Within r²SCAN, the (1 1 0) facet of orthorhombic La3Pd2Au3 (No. 63) (7.7 Å slab) is found to have an E_surf of 1.11 J/m².